Calculated properties

monolayer of MoS2, then modified (added O: 5.7 per nm²), recoil ejection of MoO6S from the surface, MoO$_{6}$S with 1 Mo-O bond to the surface given a translational kick straight out along the normal, its Mo starting 2.66 Å under the highest atom, in a 1.40 nm² cell at 0 K; r²SCAN; pre-recoil average Bader net charge of the oxygen atoms bonded to it -1.04 e
initially bare TiN(100), then modified (N replaced by 2 O: 2.8 per nm²), recoil ejection of TiO from the surface, kick along the outward normal to the group TiO as a whole, which has 3 Ti-N and 2 Ti-O bonds to the surface and whose Ti lies 1.64 Å below the highest atom, 0.71 nm² cell at 0 K; r²SCAN; pre-recoil average Bader net charge of the oxygen atoms bonded to it -1.37 e